- reaction Mo(acac)3(g) + 15/2 CH3CH(CH3)OH(g) → Mo(s) + 15/2 CH3C(CH3)O(g) + 2 CH3CHO(g) + 4 CO(g) + 7 CH4(g), acac: acetylacetonate: RPBE//rev-vdW-DF2 (remark: this method missed its lab check, putting depositions too far uphill) electronic energy change of the reaction, ΔE 2.38 eV, Gibbs reaction energy at 200 °C, all gases at 1 bar each -8.32 eV, Gibbs reaction energy at 300 °C, all gases at 1 bar each -10.27 eV, Gibbs reaction energy at 400 °C, all gases at 1 bar each -12.20 eV
- reaction Rh(EtCp)(chd)(g) + 39/2 O3(g) → Rh(s) + C6H6(g) + 7 CO2(g) + 39/2 O2(g) + 11/2 H2O(g), chd: 1,3-cyclohexadiene: r²SCAN+rVV10//rev-vdW-DF2 (remark: this method missed its lab check, putting depositions too far uphill) electronic energy change of the reaction, ΔE -75.49 eV, Gibbs reaction energy at 200 °C, all gases at 1 bar each -83.90 eV, Gibbs reaction energy at 300 °C, all gases at 1 bar each -85.72 eV, Gibbs reaction energy at 400 °C, all gases at 1 bar each -87.49 eV
- the reaction Ir(CH2CHCHCH2)Cp(g) + 47/2 N2O(g) → Ir(s) + 9 CO2(g) + 47/2 N2(g) + 11/2 H2O(g): rev-vdW-DF2 (remark: this method missed its lab check, putting depositions too far uphill) electronic energy change of the reaction, ΔE -57.05 eV, Gibbs reaction energy at 200 °C, all gases at 1 bar each -67.71 eV, Gibbs reaction energy at 300 °C, all gases at 1 bar each -69.73 eV, Gibbs reaction energy at 400 °C, all gases at 1 bar each -71.79 eV
- reaction Ru(cod)(CO)3(g) + 8 (CH3)2NNH2(g) → Ru(s) + 8 CH3NCH2(g) + 8 HCN(g) + 3 CO(g) + 14 H2(g), cod: 1,5-cyclooctadiene: optB88-vdW//rev-vdW-DF2 (remark: this method missed its lab check, putting depositions too far uphill) electronic energy change of the reaction, ΔE 16.50 eV, Gibbs reaction energy at 200 °C, all gases at 1 bar each -4.52 eV, Gibbs reaction energy at 300 °C, all gases at 1 bar each -8.02 eV, Gibbs reaction energy at 400 °C, all gases at 1 bar each -11.55 eV
- NiSi₂(s) formation via Ni(CH₂CHCH₂)₂(g) + 2 SiH₃N(CH₃)₂(g) → NiSi₂(s) + 2 CH₃CHCH₂(g) + 2 CH₃NCH₂(g) + 3 H₂(g): RPBE//rev-vdW-DF2 (remark: this method missed its lab check, putting depositions too far uphill) electronic energy change of the reaction, ΔE -0.26 eV, Gibbs reaction energy at 200 °C, all gases at 1 bar each -3.07 eV, Gibbs reaction energy at 300 °C, all gases at 1 bar each -3.59 eV, Gibbs reaction energy at 400 °C, all gases at 1 bar each -4.12 eV